{"compound": "step H₂O* + I* → HI* + OH* on Al₃Ti(110) with Al termination", "method": "harmonic transition-state theory on RPBE//rev-vdW-DF2", "log10 of the reverse rate coefficient in s⁻¹ per surface site at 300 °C, for unit coverages of the reacting species": 10.8}
{"compound": "Si(100)-(2×1):H with one H bonded to each Si of every dimer", "system": "band of the Si-H stretch of SiH bonded to three Si (one mode per cell) at the reacting site after the step Si-H* + MoO2Cl2 → Si-MoO2Cl* + HCl, A_cell = 1.2 nm²", "method": "r²SCAN+rVV10", "remark": "the product may have lower forms", "harmonic vibrational frequency [cm^-1]": 2185, "anharmonic vibrational frequency in the Morse approximation [cm^-1]": 2107, "harmonic wavenumber ν̃ of the deuterated analogue (D instead of H) [cm^-1]": 1572}
{"compound": "clean (0001) surface of ruthenium", "system": "reaction Hf(NMe2)4 → C8H23HfN4* + H* (by C-H scission; Hf(NMe2)4 = tetrakis(dimethylamido)hafnium) at a full inhibitor layer of acetic acid (bound by AcOH → C2H3O2* + ½ H2; 7.6 per nm²), less one molecule per cell,, slab cell with a surface area of 1.57 nm²", "method": "rev-vdW-DF2//r²SCAN+rVV10", "remark": "not checked against measurements; an unconfirmed saddle", "transition-state energy relative to the separated reactants [eV]": 0.67, "ΔE‡ (from the adsorbed state) [eV]": 1.18, "ETS(inhibited) − ETS(uninhibited), each at its best site [eV]": 3.51}
{"compound": "Zn substituting for Si at the (110) twin boundary in MnP-type NiSi", "system": "1.47 solute atoms per nm²", "method": "PBEsol + Landauer transport", "remark": "the same calculation in r2SCAN missed its lab check on pure metals' clean boundaries; may not be converged", "added area-specific resistance vs. the undoped boundary [fΩ m²]": 0.030, "RA [fΩ m²]": 1.18, "mean electron reflection probability [%]": 42.2, "Landauer conductance divided by cross-sectional area [×10¹⁵ S/m²]": 0.3568}
{"compound": "gaseous In(allyl)", "system": "name: (allyl)indium", "method": "PBE0-D3(BJ)//ωB97X-D3(BJ)", "remark": "not checked against measurements; a structure keeps a stray imaginary mode", "vertical ionisation energy (VIE) [eV]": 7.42, "adiabatic IP [eV]": 6.82, "EA_vert [eV]": 0.18, "adiabatic electron affinity [eV]": 0.26}
{"compound": "bare Cu(111)", "system": "reaction SiH2I2 → SiHI2* + H* at a full inhibitor layer of butanethiol (bound by BuSH → C4H9S* + ½ H2; 6.1 per nm²), 1.48 nm² cell", "method": "optB88-vdW//r²SCAN+rVV10", "remark": "not checked against measurements; other bonds change too; the inhibitors move aside, over an unknown barrier", "reaction energy to the adsorbed products, relative to the separated reactants [eV]": 1.94}
{"compound": "beta-Si3N4", "space_group": "P63/m", "system": "C on Si's site next to P on Si's site, charge +1, Cs symmetry, local vibrational mode: the 2nd highest of 5", "method": "DFT (r2SCAN)", "mode kinetic energy fraction on N at 1.54 Å from the defect's P": 0.64, "mode kinetic energy fraction on the defect P": 0.14, "mode kinetic energy fraction on the defect C": 0.10, "mode kinetic energy fraction on N at 1.38 Å from the defect's C": 0.03, "kinetic energy distribution (KED) fraction for one silicon atom in the vicinity of the defect": 0.03}
{"compound": "θ-TaN", "space_group": "P-6m2", "system": "Be on Ta's site", "method": "DFT-PBEsol", "remark": "not checked against measurements", "lowest eigenvalue of the elastic dipole tensor (positive for lattice expansion) [eV]": -7.1, "intermediate eigenvalue of the elastic dipole tensor (positive for lattice expansion) [eV]": -7.1, "maximum eigenvalue of the elastic dipole tensor Pij (positive = expansive) [eV]": -5.8}
{"compound": "AlN(0001) with 0.75 ML NH₂ + 0.25 ML NH₃ on the surface Al atoms", "system": "slab cell with a surface area of 1.00 nm²", "method": "HSE06-D3(BJ)//r²SCAN+rVV10", "remark": "one edge is a state of the slab's back; the polar slab has an unscreened field", "highest occupied level of the slab relative to vacuum [eV]": -5.87, "E_LUMO of the slab relative to E_vac [eV]": -2.41}
{"compound": "amorphous SiO₂ with 4.1×10¹⁴ OH/cm²", "system": "reaction O-H* + MoO2Cl2 → O-MoO2Cl* + HCl at a full inhibitor layer of HCOOH (bound by HCOOH + OH* → CHO2* + H2O; 4.1 per nm²), less one molecule per cell,, supercell area 1.45 nm², p_gas = 10 Pa", "method": "transition-state theory on r²SCAN+rVV10", "remark": "not checked against measurements; one patch of a glass that a learned potential made; the slab has a lower form; with estimated vibrations", "lg(k_des/s⁻¹) for gaseous product desorption, T = 400 °C": 12.6, "log10 of the reaction probability at 400 °C": -6.2}
{"compound": "Mo(C₆H₆)₂ on an amorphous Al₂O₃ film surface with [OH] = 7.2 nm⁻²", "system": "non-dissociative adsorption, θ = 0.90 nm⁻²", "method": "r²SCAN+rVV10", "remark": "one small patch, and a learned potential made the glass; the surface is metastable, as it has a lower form", "sum of the net atomic Bader charges over the adsorbate [e]": 0.03, "vacuum level shift upon adsorption [eV]": -0.21}
{"compound": "single gas-phase pair of neutral Co and Ru atoms", "system": "lowest potential curve found, separated-atom asymptote set to zero", "method": "scalar-relativistic MP2", "remark": "not checked against measurements; far from CCSD(T), as second order isn't enough", "interaction energy at a separation of 1.2 Å [eV]": 31.82, "interaction energy at a separation of 1.3 Å [eV]": 15.45, "interaction energy at a separation of 1.5 Å [eV]": -0.163}